{"formula": "AlH2(N(CH3)3)(ads) → AlH(N(CH3)3)(ads) + H(ads) on Mo(110)", "xc": "RPBE//rev-vdW-DF2", "remark": "no saddle, as the path falls straight to the products; further bonds break past the saddle", "peak energy of the proposed reaction pathway with respect to the adsorbed reactant [eV]": 0.06}
{"formula": "O2* → 2 O* on C2H5-precovered Ru(0001) (5.9 C2H5/nm²)", "case": "cell cross-section 1.02 nm^2", "xc": "optB88-vdW//rev-vdW-DF2", "remark": "the same calculation in rev-vdW-DF2 missed its lab check on clean surfaces' barriers; an adsorbed state may be short-lived; no saddle was found on the path", "peak energy of the proposed reaction pathway with respect to the adsorbed reactant [eV]": 0.01}